Calculated properties

Calculations on hexagonal MoMgN2 (P63/mmc, hexagonal) with HSE06 yield a computed band-gap energy of 1.2 eV.

Calculations on orthorhombic NbCuCs2Se4 (Fddd, orthorhombic) with r2SCAN+rVV10 yield a computed band-gap energy of 1.9 eV.

Calculations on tetragonal Pd5FeAs (P4/mmm, tetragonal) with r2SCAN yield a computed band-gap energy of 0.0 eV.

Calculations on Ga4GeAs2S (I-42m) with HSE06 yield a computed band-gap energy of 1.5 eV.

With HSE06, we obtain for monoclinic BiGdSrBaO6 (P21, monoclinic) a computed band-gap energy of 3.6 eV.

Calculations on orthorhombic CuSr3Ge2 (Pnma, orthorhombic) with r2SCAN+rVV10 yield a computed band-gap energy of 0.0 eV.

Calculations on monoclinic ZnAg2GeTe2Se2 (C2, monoclinic) with r2SCAN+rVV10 yield a computed band-gap energy of 0.1 eV.

With r2SCANh, we obtain for triclinic Cd8Hg3AgSe12 (P1, triclinic) a computed band-gap energy of 0.0 eV.

With HSE06, we obtain for cubic ZnMgRb2F6 (Fm-3m, cubic) a computed band-gap energy of 8.2 eV.

With HSE06, we obtain for orthorhombic Sn4AuRb3 (Pmmn, orthorhombic) a computed band-gap energy of 1.0 eV.

Calculations on orthorhombic SbSO4F3 (P212121, orthorhombic) with HSE06+D3 yield a computed band-gap energy of 5.2 eV.

With HSE06, we obtain for monoclinic TiCaGeO5 (P21/c, monoclinic) a computed band-gap energy of 4.8 eV.

Calculations on orthorhombic CrZn11Cd4Se16 (I222, orthorhombic) with HSE06 yield a computed band-gap energy of 1.7 eV.

Calculations on orthorhombic VAgCs2S4 (Fddd, orthorhombic) with an optimally tuned hybrid with spin-orbit coupling yield a computed band-gap energy of 3.3 eV.

Calculations on triclinic SnZn8Cd3Te12 (P1, triclinic) with HSEsol yield a computed band-gap energy of 1.1 eV.

Calculations on defect chalcopyrite CdIn2Se4 (I-4) with G0W0 with spin-orbit coupling yield a computed band-gap energy of 2.0 eV. Measurements on it find a band gap of 1.3 eV (β, indirect, absorption edge).

Calculations on monoclinic HfCu2Se3 (C2/m, monoclinic) with DD-RSH-CAM with spin-orbit coupling yield a computed band-gap energy of 1.3 eV.

Calculations on orthorhombic Ti3Ba4O10 (Fmm2, orthorhombic) with r2SCAN yield a computed band-gap energy of 2.7 eV.

With HSE06, we obtain for alpha-SrSiO3 a computed band-gap energy of 6.5 eV.

Calculations on Na2HfTeO6 (R-3) with HSE06 yield a computed band-gap energy of 5.0 eV.

With HSE06, we obtain for SbTe2 (C2/m) a computed band-gap energy of 0.4 eV.

Calculations on trigonal SnLaSbO6 (P312, trigonal) with HSE06 yield a computed band-gap energy of 5.0 eV.

Calculations on orthorhombic Cu2RbI3 (Pnma, orthorhombic) with HSE06 yield a computed band-gap energy of 3.6 eV.

With HSE06, we obtain for tetragonal HgMgS2 (I-42d, tetragonal) a computed band-gap energy of 2.3 eV.